DFT results

orthorhombic Ba2MgBi2(110) surface (No. 36), 14.4-Å-thick slab by HSE → VBM depth below vacuum 3.03 eV
orthorhombic MgPb2SSe2(010) surface (No. 44), 11.8-Å-thick slab by r²SCAN → VBM depth below vacuum 4.37 eV
scandium(III) selenide, 2D form by HSE → VBM depth below vacuum 6.98 eV
tetragonal Zr2N2O(101) surface (No. 139), 11.3-Å-thick slab by r²SCAN → VBM depth below vacuum 5.06 eV
orthorhombic MgLaNO(100) surface (No. 29), 8.5-Å-thick slab by HISS → VBM depth below vacuum 4.35 eV
orthorhombic Sc2S2Se(100) surface (No. 71), 11.1-Å-thick slab by HSE → VBM depth below vacuum 5.68 eV
orthorhombic bismuth trifluoride(001) surface (No. 63), 10.9-Å-thick slab by r2SCAN+D4+SOC → VBM depth below vacuum 8.61 eV
trigonal barium cuprate(10-10) surface (No. 152), 6.5-Å-thick slab by HSE → VBM depth below vacuum 3.34 eV
trigonal ordered Cd0.5Hg0.5S0.25Se0.75(11-20) surface (No. 156), 6.4-Å-thick slab by DFT-LDA → VBM depth below vacuum 6.00 eV
monoclinic IrAsTe(001) surface (No. 14), 12.4-Å-thick slab by GGA-PBEsol → VBM depth below vacuum 4.77 eV
Pb3S2Se (P21/m), (010) surface, 6.0 Å film by WC → VBM depth below vacuum 4.50 eV
orthorhombic K3F2Br(100) surface (No. 71), 6.4-Å-thick slab by HSE → VBM depth below vacuum 5.40 eV
HgTlCl, (100) film, about 9 Å thick (on the ordered crystal's own axes), with Br for the outermost Cl by HISS → VBM depth below vacuum 5.31 eV
monoclinic BiAs3S6 (No. 11), 2D form, number of layers: 2 by r2SCAN+D3(BJ) → VBM depth below vacuum 5.32 eV
orthorhombic ordered Mg0.5Cd0.5Te(110) surface (No. 26), 15.8-Å-thick slab by HSE12s → VBM depth below vacuum 6.10 eV
Ag2TeS (Cmc21), (110) surface, 12.2 Å film by HSE → VBM depth below vacuum 4.58 eV
monoclinic ordered Hf0.5Zr0.5SSe (No. 11), 2D form, number of layers: 1 by HISS → VBM depth below vacuum 6.84 eV
InAsS3, Ti substituting for As in a sheet, 1 in 4 by r²SCAN (remark: doubtful) → VBM depth below vacuum 5.72 eV
monoclinic AgHg2InS4(010) surface (No. 8), 4.1-Å-thick slab by GGA-PBEsol → VBM depth below vacuum 5.83 eV
monoclinic Sc2CrF8(110) surface (No. 12), 10.2-Å-thick slab by r2SCAN+rVV10 → VBM depth below vacuum 5.52 eV
HgTeSe2, 2D form by DFT-LDA → VBM depth below vacuum 5.58 eV
hexagonal strontium nickelate(10-10) surface (No. 186), 9.3-Å-thick slab by SOGGA → VBM depth below vacuum 3.97 eV
triclinic CsTiSeS2(100) surface (No. 2), 16.1-Å-thick slab by AM05 → VBM depth below vacuum 4.73 eV
monoclinic Cs2TeO2F4(010) surface (No. 12), 6.3-Å-thick slab by HSE12s → VBM depth below vacuum 7.21 eV
triclinic NaPSe3(100) surface (No. 2), 11.8-Å-thick slab by HSE → VBM depth below vacuum 6.24 eV
rhombohedral magnesium zirconate(11-20) surface (No. 148), 5.3-Å-thick slab by OFR2 → VBM depth below vacuum 6.63 eV
monoclinic LiCrGe2O6(010) surface (No. 15), 8.5-Å-thick slab by BEEF-vdW → VBM depth below vacuum 5.30 eV
CsIF6 (R-3), (11-20) surface, 4.1 Å film by HISS → VBM depth below vacuum 8.65 eV
ZnMoO4 (C2/c), sheet, 1 layer by r2SCAN+rVV10 → VBM depth below vacuum 7.97 eV
orthorhombic BaScAgS2Se(110) surface (No. 63), 7.7-Å-thick slab by r2SCAN+rVV10 → VBM depth below vacuum 4.74 eV
tetragonal gadolinium vanadate(001) surface (No. 88), 11.3-Å-thick slab by r²SCAN → VBM depth below vacuum 7.43 eV
rhombohedral ordered Sn0.8Ge0.2Te(11-20) surface (No. 166), 6.6-Å-thick slab by GGA-PBEsol (remark: doubtful: the cells may differ in a second way, such as a distortion that only some of them made, so their differences needn't come from the stated change) → VBM depth below vacuum 4.48 eV